DFT results

formula	space group	system	functional	remark	result
B2 MnPd	Pm-3m	+2.4% biaxial strain parallel to (001), zero out-of-plane strain	TM	not the ground state; doubtful	mean Fermi velocity 5.282 10⁵ m/s; energy relative to the unstrained cell 13.79 meV/atom
MoNb2Zn	P4/mmm	-	r2SCAN-L	doubtful	mean Fermi velocity 3.857 10⁵ m/s